Simulation summary

| Crystal | Theory | Mean density of states in a window of roughly ±0.2 eV centred on E<sub>F</sub> [states/eV per atom] |
|---|---|---|
| Ti<sub>2</sub>CdC MAX phase | PBEsol | 0.635 |